Calculated properties

compound & system & functional & remark & Arrhenius activation energy of molecular desorption (250 °C) [eV] & log10 of the rate constant of molecular desorption in s⁻¹ (150 °C) & log10 of the rate constant of molecular desorption in s⁻¹ (250 °C) & log10 of the rate constant of molecular desorption in s⁻¹ (350 °C) & log10 of the rate constant of molecular desorption in s⁻¹ (450 °C) \\
\hline
(3 NH$_2$ + 1 NH$_3$) per 4 top Al atoms on AlN(0001) & dichlorobis(cyclopentadienyl)hafnium adsorbed, in-plane cell area 1.00 nm² & transition-state theory on HSE06-D3(BJ)//r²SCAN+rVV10 & not checked against measurements; the polar slab has an unscreened field & 0.71 & 9.0 & 10.7 & 11.8 & 12.5 \\